DFT results

[LDA] TiRuRhZn [F-43m] (remark: doubtful: it includes the strain energy of another functional's geometry): formation enthalpy = -0.54 eV per atom
[AM05] HfCuSiAs(100) surface [P4/nmm], 7.2 Å film (remark: doubtful: it includes the strain energy of another functional's geometry): surface energy σ = 1.92 J m⁻²